* ordered MnAl0.25Ga0.75Ge in #107: hybrid DFT (HSE06) (remark: doubtful) formation energy referenced to the P4/nmm phases of MnGaGe and MnAlGe 2.849 meV atom⁻¹